First-principles data

HSE06 gives orthorhombic Ti3Ca4O10 [Pmc21] an E_f of -3.24 eV per atom. In experiments on Ti3Ca4O10 (Pbca), the formation enthalpy is -5664.7 kJ/mol, or -3.4536 eV/atom (298 K).
r²SCAN predicts that a dilute Ge solute in CrSi2 [I4/mmm] has a solution energy of Ge on the Si site of 0.62 eV, a Si-site substitutional solution enthalpy of Ge at solute saturation of 0.62 eV and a change in supercell volume on replacing one silicon atom with germanium of 2.9 Å³.